With CCSD(T)-corrected RPA+rSE//r2SCAN+rVV10, we obtain for GaMe3 adsorbed on α-cristobalite SiO2(101) with 4.9 single silanols per nm² (coverage 0.61 per nm², intact) (remark: not checked against measurements) an energy of adsorption, negative when adsorption is favorable of -0.72 eV.
Calculations on Ti(OMe)4 adsorbed on hydroxylated monoclinic HfO2(-111), with 2.3 terminal OH and 2.3 bridging OH per nm² (coverage 0.76 per nm², intact) with HSE06-D3//r2SCAN+rVV10 (remark: not checked against measurements; counts from the monomer, though the vapour can be largely dimers; a bond of the surface opens) yield an energy of adsorption, negative when adsorption is favorable of -3.88 eV.
Calculations on Ti(NMe2)4 adsorbed on a free monolayer of MoS2, with one top S in 16 missing (coverage 0.72 per nm², intact) with RPBE-D3//r2SCAN+rVV10 (remark: not checked against measurements; the gap nearly closes, so it's sensitive to the cell and method) yield an energy of adsorption, negative when adsorption is favorable of -0.88 eV.
With optB88-vdW//rev-vdW-DF2, we obtain for SiF₂ adsorbed on Si-terminated IrSi(011) (axes b < a < c) (remark: the same calculation in rev-vdW-DF2 missed its lab check) an E_ad (negative = bound) of -2.75 eV and a reaction energy to form it from the gases HF, SiH₄ and H₂ of -3.94 eV.